## BiTaF8 (P21/m)
r2SCAN+rVV10 results
electron affinity of the monolayer: 3.67 eV
overall nucleus-to-nucleus thickness of the 2D sheet: 6.54 Å
bulk layer spacing d: 6.10 Å
d_min (interlayer, atom to atom): 2.64 Å

## DyZnPO (R-3m, no. 166), (0001) surface plane, Zn-terminated, with P beneath
r2SCAN results
γ_surf: 0.54 J m⁻²

## Ca2PtRhO6 (C2/m), (001) surface, ending in CaO over O, from the bulk band edges
HSE06 results
electron affinity: 3.20 eV

## monoclinic hafnia, lutetium-lutetium pair (Lu_{Hf}–Lu_{Hf})
HSE06 results
remark: the host may rearrange around Lu_Hf–Lu_Hf(0)
net magnetic moment of the defect with charge 0: 0 μB

## NbO(AsO4) (P4/n, no. 85), nitrogen on the oxygen site, site 8g at 0.05 0.7 0.77
r2SCAN with HSE06 band edges results
remark: further charges may be stable
zero-phonon energy for electron capture at a centre of charge 0: 2.60 eV
reorganization energy for electron capture by the q = 0 defect: 1.19 eV
mean energy of the phonons coupled to electron capture by a center of charge 0: 65 meV
lower-bound Huang-Rhys factor for capture of an electron by the defect with charge 0: 18.3
configuration-coordinate crossing-point barrier for electron capture by the 0 charge state: 0.41 eV
emission peak energy for radiative electron capture in charge state 0: 1.40 eV

## AgInSeS (Cc, no. 9), indium-on-silver antisite
r2SCAN+rVV10 with HSE06 band edges results
remark: further charges may be stable
(+2/+1) CTL above the VBM: 1.16 eV
(+2/+1) CTL below the CBM: 0.06 eV
(+1/0) CTL above the VBM: 1.21 eV
(+1/0) CTL below the CBM: 0.01 eV

## Sr2InAlS5 (Cmc21), (100) surface, ending in Sr2InAlS5 over Sr2InAlS5, from the bulk band edges
r2SCAN results
E_vac − E_VBM: 5.53 eV

## Tl3Cu3Ta2S8 (C2), Ta on Cu's site, site 4c at 0.13 0.25 0.68
r2SCAN+rVV10 with HSE06 band edges results
no-phonon line energy for hole trapping by the defect in charge state 0: 1.44 eV
E_rel (h⁺ capture at q = 0): 0.24 eV
average vibrational quantum for hole capture by a center of charge 0: 23 meV
Huang–Rhys factor (lower bound) for hole capture in the 0 charge state: 10.7
classical barrier height Eb for nonradiative h⁺ capture at q = 0: 1.48 eV
photoluminescence peak energy for radiative recombination of a valence-band hole with the defect in charge state 0: 1.20 eV

## YSc5N6 (C2/m, no. 12), carbon on the nitrogen site, site 4i at 0.26 0 0.74
r2SCAN with HSE06 band edges results
number of singly occupied orbitals in the 0 charge state: 1
number of singly occupied orbitals in the -1 charge state: 0.00

## YMoO4 (C2/c), (11-1) surface, ending in half a plane of O over Mo, from the bulk band edges
r2SCAN+U results
electron affinity: 5.63 eV

## double perovskite La2MgGeO6, (11-20) surface plane, O-terminated, with O and O beneath, from the bulk band edges
r2SCAN results
E_vac − E_VBM: 6.65 eV

## SrZr4(AsO4)6 (R-3), (10-14) surface, ending in O over Zr2O2
r2SCAN results
γ_surf: 0.96 J m⁻²